{"compound": "K3NpSb3Se8", "space_group": "R-3m", "system": "237Np Mössbauer spectrum", "method": "r2SCAN+rVV10", "Np Mössbauer isomer shift with respect to NpAl2 [mm/s]": -2}